## NbSn5 [Pmma, orthorhombic], neutral oxygen in an interstitial position (O_i), 24-atom cell
DFT (r2SCAN) results
max. displacement of host atoms: 0.339 Å

## Mn3Ir(111) surface [Pm-3m, cubic], 8.2 Å film
DFT (r2SCAN) results
calculated electronic band gap: 0.00 eV
experiment: bulk Mn3Ir (L12 (AuCu3 type), Pm-3m): band gap = 0 eV (metallic, no gap)

## Hf5S7Se3 [Cm, monoclinic], two-dimensional (2D) nanosheet, 2 layers
HISS results
calculated min. direct gap: 2.114 eV
direction-averaged hole mass m_h (harmonic mean): 0.270 m₀

## Cs2PdTe2(010) surface [Immm, orthorhombic], 16.4 Å film
hybrid DFT (HSE06) results
E_vac − E_VBM: 4.21 eV

## CrTi2ZrN4 [I4/mmm, tetragonal], neutral chromium monovacancy (VCr), 32-atom cell, from the pure elements
MACE-MPA-0 (machine-learned potential) results
defect formation energy: 0.28 eV

## kagome KV3Sb5, neutral vanadium monovacancy (v_V), 27-atom cell, from the pure elements
hybrid DFT (HSE06) results
remark: doubtful: it includes the strain energy of another functional's geometry
defect formation energy: 1.60 eV

## La4Ag3Sn(100) surface [I4/mmm, tetragonal], 13.5 Å film
DFT (LDA) results
workfunction: 3.40 eV

## perovskite CuSeO3 [Pnma], Te substituting for Se, 25% Te
HSE12 results
calculated gap between the highest occupied and lowest unoccupied levels: 3.745 eV
total magnetization of the cell: 4 μ_B
highest spin magnetic moment among all atomic sites: 0.780 μ_B

## In3AlAs2Sb2 [P3m1], Ge substituting for Sb (site 2 of 2), 1 in 8
DFT (r2SCAN) results
lattice constant a: 4.351 Å
cell length c: 14.51 Å
avg. dopant–NN distance (4 neighbors): 2.592 Å
ΔV/V (per-atom volumes): -1.886 %

## Rh4Pt5(100) surface [I4/mmm, tetragonal], 8.2 Å film
DFT (PBEsol) results
density of states N(E) averaged over approximately E_F ± 0.2 eV: 1.993 states/eV per atom

## AgTlI2(100) surface [I4/mcm, tetragonal], 12.3 Å film
DFT (LDA) results
remark: doubtful: it includes the strain energy of another functional's geometry
γ_surf: 0.21 J/m²

## Sc3PdGe3 [C2/m, monoclinic]
r²SCAN+rVV10 results
calculated electronic band gap: 0.00 eV

## PtAuGa2 [Pmc21]
SevenNet-0 (machine-learned potential) results
remark: doubtful: it relaxed to a cell whose proportions differ from the given one's by over 8%
bulk modulus: 97 GPa

## Ag3TeSe3Br [R3m, rhombohedral], antimony dopant on a selenium site (SbSe), 1 in 12
DFT (r2SCAN) results
total magnetization of the cell: 1 μ_B
highest spin magnetic moment among all atomic sites: 0.321 μ_B

## MgCd4Se2Te3(010) surface [Cm, monoclinic], 6.7 Å film
r²SCAN+rVV10 results
CBM depth below vacuum: 3.72 eV

## AuSnSb [P3m1, trigonal], neutral antimony monovacancy (VSb), 27-atom cell
DFT (r2SCAN) results
density of states N(E) averaged over approximately E_F ± 0.4 eV: 0.464 states/eV per atom

## Cd2SPo [I-42d]
DFT (PBEsol) results
formation enthalpy: -0.38 eV/atom

## GeAs2Te4 [R-3m], Br substituting for Te (6-fold site), 1 in 16
r²SCAN+rVV10 results
ΔE_sub: -0.25 eV

## Na2LiScCl6 [R3], neutral Cl vacancy (site 2 of 2), 40-atom cell
DFT (PBEsol) results
total magnetization of the cell: 1 μ_B
highest spin magnetic moment among all atomic sites: 0.246 μ_B

## AgCuSnTe3 [P2_1/m, monoclinic], neutral tellurium on the silver site (TeAg), 24-atom cell
BEEF-vdW results
remark: doubtful: the cells may differ in a second way, such as a distortion that only some of them made, so their differences needn't come from the stated change
density of states N(E) averaged over approximately E_F ± 0.4 eV: 0.431 states/eV per atom

## Fe6AlGe [P-6m2, hexagonal], neutral aluminum on the iron site (AlFe) (site 2 of 2), 24-atom cell
DFT (PBEsol) results
density of states N(E) averaged over approximately E_F ± 0.4 eV: 0.872 states/eV per atom
degree of spin polarisation around E_F: -24.91 %
total magnetization of the cell: 33.25 μ_B
highest spin magnetic moment among all atomic sites: 2.115 μ_B

## BaSr3Sb2O [I4mm, tetragonal]
DFT (r2SCAN) results
lattice constant a: 5.021 Å
cell length c: 17.83 Å

## VMo2TaS8 [Pmm2], Cr substituting for Mo (site 2 of 2), 1 in 4
HSE06+D3(BJ) results
degree of spin polarisation around E_F: -29.99 %
total magnetization of the cell: 3.462 μ_B
highest spin magnetic moment among all atomic sites: 2.400 μ_B

## InGaP2 [Cm], (010) surface, 8.0 Å film
PBEsol+D3(BJ) results
remark: doubtful: it includes the strain energy of another functional's geometry
γ_surf: 1.01 J/m²